Calculated properties

## Zn₂InN [Pmm2]
DFT-r2SCAN results
ρ: 7.22 g/cm³
decomposition energy (negative if stable): 67 meV per atom
cohesive energy (E_coh): 2.52 eV per atom
electronic density of states at the Fermi level N(E_F): 0.15 per eV per atom